Calculated properties

* tantalum nitride (TaN) (P-62m, hexagonal), (0001) cleavage, ε phase, asymmetric cut through a single atomic plane shared between the sides, N outermost on one face, Ta with N on the opposite face: r2SCAN meta-GGA (remark: r2SCAN probably overstates the clean faces' magnetism; this cut was chosen for its relaxed work, and a flat one may break fewer bonds) rigid decohesion energy at an opening of 0.15 Å 0.289 J m-2, rigid decohesion energy at an opening of 0.3 Å 0.991 J m-2, rigid decohesion energy at an opening of 0.45 Å 1.896 J m-2, rigid decohesion energy at an opening of 0.53 Å 2.410 J m-2, rigid decohesion energy at an opening of 0.6 Å 2.861 J m-2, rigid decohesion energy at an opening of 0.8 Å 4.053 J m-2
* intermediate in the aqueous cleavage of the Ge-Ge bond of GeH2(GeH3)-GeH3 (a cluster model of germanium) by F⁻, 1 further explicit water, etchant at 1 mol/L, direct path with no adduct; at this point: with the bond broken and a new group on the center: B3LYP-D4/C-PCM Ge–Ge distance to the leaving group 3.604 Å, interatomic distance between Ge and F in the new bond 1.916 Å, angle between the newly formed bond and the leaving-group bond 171 deg
* V substituting for Ru in amorphous Ru50Ti50, averaged over sites: r2SCAN meta-GGA (remark: not checked against measurements; a learned potential made the glass; sites were chosen for an easy hop of the host's atom) impurity–vacancy binding energy with a neighboring V_Ru (positive values mean attraction) -0.23 eV, vacancy exchange barrier with a neighboring Ru vacancy 0.51 eV
* layered hexagonal AlN alloyed with Zn and Zr (16.7% and 16.7% of the cation sublattice, respectively), flat layers imposed, in-plane cell vectors of the wurtzite phase's (0001) plane scaled by -1% biaxial strain, one special quasi-random Al32Zn8Zr8N48 cell: DFT (PBEsol) (remark: not checked against measurements) a-axis lattice constant 3.193 Å, cell length c 4.691 Å
* NH2/H-terminated Si(100)-(2×1) (one of each per dimer, all NH2 on the same side of the dimer row), band of the bend of SiH bonded to three Si (6 modes per cell) at the reacting site after the step N-H* + HfCl4 → N-HfCl3* + HCl, computational cell 1.2 nm² in area: rev-vdW-DF2 (remark: not checked against measurements; the product may have lower forms) infrared band strength per cell for out-of-plane polarisation 4.4 km/mol
* single Sn atom on freestanding 1T-TiS2 monolayer with one S vacancy in the top S layer: r²SCAN+rVV10 (remark: this method missed its lab check) E_f at the lowest-energy site (μ_Sn = bulk Sn) 0.15 eV, most favorable site energy, adatom on the perfect sheet as reference 0.21 eV
* gaseous Pt(C8H8NO)2 (C8H8NO has SMILES CC([O-])=Cc1ccccn1), from the crystal with space group P21/c, 2 formula units per primitive cell, hypothetical packing copied from the Pd analogue: rev-vdW-DF2 dipole moment magnitude 0.11 D, lowest harmonic frequency 29 cm⁻¹, mean r(Pt–O) 2.002 Å, mean r(Pt–N) 2.041 Å
* zinc-blende gallium phosphide, H-Mg pair (H_i–Mg_Ga), spin-1/2 center with charge -1, near-Cs symmetry: DD-PBE0 on HSE06 geometries (remark: this charge is never the stable one) summed spin population Σρ(Ga) 0.37 electrons, summed spin population Σρ(H) 0.20 electrons, summed spin population Σρ(Mg) 0.03 electrons, summed spin population Σρ(P) 0.40 electrons